{"formula": "Si on C's site near the interface of SiO2 on 4H-SiC(11-20)", "case": "0.3 Å into the 4H-SiC from interface 2, at a site bonded to 1 O + 3 Si", "xc": "DFT-HSE06", "remark": "one site in one model; its depth differs with its charge; this method missed its lab check", "29Si isotropic hyperfine interaction at the main spin-bearing atom, charge state -1 [MHz]": -441.9}
{"formula": "regular Si-Si bond with added F near the interface of SiO2 on Si(001)", "case": "at a depth of 0.2 Å in amorphous SiO₂ from interface 2", "xc": "DFT-HSE06", "remark": "one site in one model; the passivant doesn't stay bonded at the defect; this method missed its lab check", "29Si isotropic hyperfine interaction at the main spin-bearing atom, charge state 0 [MHz]": -178.8}
{"formula": "SiO2 on Si0.75Ge0.25(110) strained to Si", "case": "Si dangling bond (backed by three Si, a centre of the Pb family) near the interface, 0.8 Å into the Si0.75Ge0.25 from interface 2", "xc": "DFT-HSE06", "remark": "one site in one model; this method missed its lab check", "29Si isotropic hyperfine interaction at the main spin-bearing atom, charge state 0 [MHz]": -291.6}